compound, space group, case, method, remark, result
Pd2Te, Pnma, interstitial S, DFT-r2SCAN, with the framework broken, binding energy E_b of one inserted S atom -0.75 eV
ScFeB4, Pbam, interstitial S, DFT-r2SCAN, -, binding energy E_b of one inserted S atom -6.25 eV; ΔV on adding one S atom 17.2 Å³; net spin moment change of the simulation cell after inserting one sulfur atom 2.2 μB
ordered Mg0.2Hg0.4Cd0.4Te, "I-4m2, #119", interstitial S (S_i), r²SCAN+rVV10, -, binding energy E_b of one inserted S atom -0.54 eV; ΔV on adding one S atom 18.9 Å³; net spin moment change of the simulation cell after inserting one sulfur atom 0.00 μB
m-Al13Co4, "C2/m, #12", interstitial S (S_i), DFT-r2SCAN, -, binding energy E_b of one inserted S atom -1.25 eV; ΔV on adding one S atom 15.1 Å³; net spin moment change of the simulation cell after inserting one sulfur atom 0.00 μB
hexagonal Pd2Si, -, interstitial S (S_i), DFT-r2SCAN, with the framework broken, binding energy E_b of one inserted S atom -1.27 eV
CoGaSn, F-43m, interstitial S, DFT-r2SCAN, -, binding energy E_b of one inserted S atom -1.44 eV; ΔV on adding one S atom 20.0 Å³; net spin moment change of the simulation cell after inserting one sulfur atom 0.00 μB
Ag4Al2Zn3, "P-1, #2", interstitial S (S_i), DFT-r2SCAN, with the framework broken, binding energy E_b of one inserted S atom -1.10 eV
C2NbZr, "R-3m, #166", interstitial S (S_i), DFT-r2SCAN, "with one C atom pushed out of its site, with the framework broken", binding energy E_b of one inserted S atom -3.76 eV
ErNi2Al3, P6/mmm, interstitial S, DFT-r2SCAN, 4f moments left out, binding energy E_b of one inserted S atom 0.76 eV; ΔV on adding one S atom 13.8 Å³; net spin moment change of the simulation cell after inserting one sulfur atom 0.00 μB
Al5HoNi2, "Immm, #71", interstitial S (S_i), DFT-r2SCAN, 4f moments left out, binding energy E_b of one inserted S atom 0.45 eV; ΔV on adding one S atom 16.7 Å³; net spin moment change of the simulation cell after inserting one sulfur atom 0.00 μB
GeIr, "Pnma, #62", interstitial S (S_i), DFT-r2SCAN, in a cell of 16 atoms, binding energy E_b of one inserted S atom -1.69 eV; ΔV on adding one S atom 20.5 Å³
GaN4Ti8, "I4/m, #87", interstitial S (S_i), DFT (LDA), -, binding energy E_b of one inserted S atom 0.48 eV; ΔV on adding one S atom 15.7 Å³; net spin moment change of the simulation cell after inserting one sulfur atom 0.00 μB